Calculations on PHF4 (#19) with BSE on r²SCAN yield a P K-edge linear dichroism of 1.26 Mb and a redshift of the first phosphorus K-edge peak from the conduction band onset by the Bethe-Salpeter equation of 6.7 eV.
With BSE on r²SCAN, we obtain for NiP4F12 (I-43m) a P K-edge linear dichroism of 0.00 Mb and a redshift of the first phosphorus K-edge peak from the conduction band onset by the Bethe-Salpeter equation of 5.0 eV.